DFT results

monoclinic LiCdAsS₃ (No. 9)
functional: r2SCAN
volume per atom: 21.9 Å³ per atom